1. spinel MgSc2Te4, H_i defect: r2SCAN+rVV10, against HSE06's band edges deepest defect level measured from the nearest band edge 0.39 eV, donor CTL below the CB minimum 0.39 eV, acceptor ionisation energy (EA − EV) 0.75 eV, E_f(H_i⁺, EF = E_VBM) 1.16 eV
2. AgMgGaSe3 [C2221]: HSE06 hybrid DFT computed min. direct gap 2.01 eV, computed band gap with SOC 1.94 eV
3. BaB4S7 [Pmn2_1]: r2SCAN+rVV10 magnetic moment per atom 0.00 μB per atom
4. SrMg2N2 [P-3m1]: r2SCAN meta-GGA magnetic moment per atom 0.00 μB per atom
5. sodalite-type Cd4Al6O12Te: r2SCAN+rVV10 electron density-of-states effective mass 0.35 m₀, DOS effective mass md* for holes 26.37 m₀, minimum interband spacing to the next-higher band over near-edge electron states 2.40 eV, m*e along the lightest axis 0.35 m₀, effective electron mass mn* in the direction of largest mass 0.35 m₀, absolute CBM offset between spin channels 0.00 eV
6. TiW3 [Fm-3m], B_i defect: r2SCAN meta-GGA interstitial boron binding energy -0.78 eV, volume change on inserting one B atom 9.4 Å³, Δμ_tot of the cell upon incorporation of a single B atom 0.00 μB
7. Ba24Nb15O60(SO4) [R3m]: r2SCAN meta-GGA cell volume per atom 17.3 Å^3/atom
8. FeCu3Al4 [P4/mmm]: r2SCAN meta-GGA degree of current spin polarization (negative when minority-spin dominated) 0.00 %, min. plasma freq. over all directions 2.41 eV, largest principal plasma frequency 5.53 eV, resistivity × mean free path (ρλ) 18.5 10⁻¹⁶ Ω m², product of bulk resistivity and mean free path along the most favourable axis 14.0 10⁻¹⁶ Ω m², ρ0λ along the worst transport axis 51.1 10⁻¹⁶ Ω m²
9. Zr4BN2 [C2/m], (31-1) facet: r2SCAN meta-GGA surface formation energy 1.66 J m-2
10. La2Ag2Zn15 [R-3m]: r2SCAN, with the LDA for the positron defect-free positron lifetime τ_bulk 164 ps
11. PuNi2Ga [Pmma], (001) facet: r2SCAN+rVV10 surface formation energy 1.21 J m-2
12. Ba2Pd2Ge [Fdd2]: r2SCAN meta-GGA formation energy -0.71 eV per atom
13. HfTi3 [P63/mmc], (20-21) surface: DFT (PBEsol) surface formation energy 2.05 J m-2
14. Sr12Al14O33 [I-4], Cd on Al's site: the study of a defect (r2SCAN, against HSE06's band edges, with one trapped carrier's self-interaction removed) ΔHf of the defect at EF = E_VBM + Eg/2 in its most favorable growth limit 0.01 eV
15. double perovskite Pb2MgTeO6 [Fm-3m]: DD-r2SCANH with spin-orbit coupling computed bandgap energy 4.48 eV
16. Pd8Al [I4/mmm], (211) facet: r2SCAN meta-GGA surface formation energy 1.73 J m-2
17. wurtsalt ZnZrN2: HSE06 hybrid DFT frequency of the most intense IR-active phonon with the HSE06 hybrid functional 278 cm^-1, HSE06 IIR of the most intense line 4943 km/mol per formula unit, volume-normalized sum of all IR mode intensities calculated with HSE06 138.12 km/mol per Å³, HSE06-calculated ratio of the strongest infrared line's strength to the summed strength of all lines 73 %, frequency of the highest optical mode at Γ calculated with the HSE06 hybrid functional, neglecting LO–TO splitting 696 cm^-1
18. Cs2AgVS4 [Fddd]: DD-r2SCANH with spin-orbit coupling computed bandgap energy 3.33 eV
19. 2H-BaNiO3: HSE06 hybrid DFT computed bandgap energy 3.25 eV
20. Sr3Al2P4 [C2/c]: HSE06 with spin-orbit coupling offset of the lowest direct bandgap above the fundamental bandgap (HSE06 hybrid functional with spin–orbit interaction) 0.00 eV, HSE06 energy gap without minus with spin-orbit interaction 0.00 eV
21. Pd13Zn3 [I4/mmm]: r2SCAN meta-GGA formation energy -0.26 eV per atom
22. hexagonal close-packed Ti, (0001) facet, slab: large: RPBE ΔE_H (RPBE) -0.99 eV, ΔE_OH* (RPBE) -2.322 eV, RPBE ΔΔE_ads (H − OH) 1.33 eV
23. Re2Si [I4/mmm]: r2SCAN meta-GGA density 16.46 g/cc, E_coh 6.81 eV per atom, D(EF) 0.36 per eV per atom
24. Lu3HgN [Pm-3m], (110) facet: r2SCAN meta-GGA work function 2.59 eV
25. Ag5Au4Zn2 [P2/m], (100) facet: the study of adsorption in HSE06 (starting from r2SCAN's structures) ΔE_H* (HSE06) 0.27 eV, ΔE_Cl* (HSE06) -1.09 eV, HSE06 adsorption energy difference ΔE_H* − ΔE_Cl* 1.36 eV
26. Rb2Pd(BrO3)6 [R-3]: r2SCAN meta-GGA density 4.01 g/cc, decomposition energy ΔEd (compound minus competing phases) 253 meV per atom, E_coh 2.55 eV per atom
27. BaCu3O4 [Cmmm]: r2SCAN+U frequency of the softest optical mode at the Brillouin-zone center 113 cm^-1
28. Sc2TiO5 [Cmc2_1]: HSE06 hybrid DFT computed min. direct gap 5.09 eV, density 3.64 g/cc, decomposition energy ΔEd (compound minus competing phases) -6 meV per atom
29. Nb4CoSi [P4/mcc], (201) surface, no spin: r2SCAN meta-GGA surface formation energy 2.71 J m-2
30. CdBeSe2 [Pna2_1]: DD-r2SCANH with spin-orbit coupling computed bandgap energy 3.21 eV
31. SrMg2Cl6 [P-31m], (11-20) surface: r2SCAN+rVV10 surface formation energy 0.42 J m-2
32. DyPt2In [P6_3/mmc], (10-13) facet: r2SCAN meta-GGA work function 3.85 eV